At the DFT (PBEsol) level, tetragonal CdHgPb2Se4 in #121 shows a ΔHf of -0.29 eV per atom. At the PET-OMat-S (machine-learned potential) level, SrPdCuZn in R3m shows a shear modulus (VRH average) of 20.11 GPa, a polycrystalline Young's modulus (Hill) of 52.85 GPa, an elastic stiffness coefficient c11 of 104.2 GPa, an elastic stiffness coefficient c12 of 50.88 GPa, an elastic stiffness coefficient c13 of 18.94 GPa and an elastic stiffness coefficient c33 of 65.17 GPa. According to r2SCAN meta-GGA, RbK2Cu3As2 in R-3m has a harmonic average of the effective mass of holes over crystal directions of 0.827 m0, a shear modulus (VRH average) of 14.12 GPa, a polycrystalline Young's modulus (Hill) of 36.09 GPa, an elastic stiffness coefficient c11 of 44.58 GPa and an elastic stiffness coefficient c12 of 13.84 GPa. According to DFT (PBEsol), V2O in P-3m1 has a density of electronic states g(E) within roughly 0.2 eV on either side of the Fermi level of 0.700 states/eV per atom and a Fermi-surface average of vF of 2.487 10⁵ m/s. At the DFT (PBEsol) level, Ta5V4Co in P4/mmm shows an average volume per atom of 15.0 Å³/atom. According to r2SCAN meta-GGA, orthorhombic Au4Cu3Fe in #47 has a ΔHf of 0.00 eV per atom. According to r2SCAN meta-GGA, monoclinic AsCu3S3Se in #8 has a computed band gap of 0.00 eV. At the MACE-MPA-0 (machine-learned potential) level, hexagonal AlC3Hf4 in #194 (-0.5% biaxial strain in the (11-20) plane) shows an average volume per atom of 14.5 Å³/atom. According to r2SCAN+D3(BJ), trigonal AlGa3Se3Te in #156 (+1.5% biaxial strain in the (0001) plane) has an average volume per atom of 26.6 Å³/atom. At the r2SCAN meta-GGA level, monoclinic Co2Cr3Fe2 in #8 shows a density of electronic states g(E) within roughly 0.2 eV on either side of the Fermi level of 0.893 states/eV per atom, a DOS spin polarization near EF of -5.49 % and a maximum spin magnetic moment on a single atom of 2.571 μ_B. According to SCC-DFTB+LJ (tight binding), triclinic C22H12S4 in #2 (at 1 GPa) has a computed band gap of 1.68 eV. According to r2SCAN meta-GGA, rhombohedral BeHg6Te7 in #146 has a lowest zone-centre optic mode frequency (negative when imaginary) of 23.91 cm^-1.